Computed values

## low-density a-InGaZnO₄ model with ρ = 4.75 g·cm⁻³, 24 Zn atoms, defect-free, quenched sample 2
DFT (r2SCAN) results
remark: not checked against measurements; a learned potential made the glass
mean initial-state 1s binding energy of the 4 Zn atoms bound to 3 O minus that of all Zn atoms: 0.64 eV
mean initial-state 1s binding energy of the 18 Zn atoms bound to 4 O minus that of all Zn atoms: -0.10 eV